Computed values

La4Pt3Cu (Pm) by r2SCAN => B$_0$ 78 GPa
Li$_2$O$_3$Re (R$\bar{3}$c, No. 167) by HSE06 => calculated E$_{gap}$ 2.5 eV